[hybrid DFT (HSE06)] Lu4SO7 in Cm: G_Hill = 49.16 GPa, Young's modulus (Voigt–Reuss–Hill average) = 128.8 GPa, E_mix (ref. LuO2 and LuS2, both C2/m) = 210.8 meV/atom, Poisson's ratio (Voigt–Reuss–Hill average) = 0.310, vL (polycrystal) = 4.547 km s⁻¹, polycrystalline shear wave velocity = 2.384 km s⁻¹
[DFT (PBEsol)] UPO4Cl in Cmcm: G_Hill = 35.00 GPa, Young's modulus (Voigt–Reuss–Hill average) = 95.38 GPa, largest local magnetic moment (spin contribution) = 1.641 μ_B, Poisson's ratio (Voigt–Reuss–Hill average) = 0.363, vL (polycrystal) = 5.310 km s⁻¹, polycrystalline shear wave velocity = 2.465 km s⁻¹